crystal & space group & system & functional & fundamental gap from one-shot GW on top of HSE06 including spin–orbit effects [eV] & splitting between majority- and minority-spin CBMs (HSE06-based G0W0, SOC included) [eV] & offset of the lowest unoccupied d level above the conduction band edge from HSE06-based G₀W₀ including spin-orbit coupling [eV] \\
\hline
MoInO3 & R3c & start: HSE06 & spin-polarised G0W0 from HSE06 (with r2SCAN+U's spin-orbit coupling added) & 1.69 & 0.24 & 1.85 \\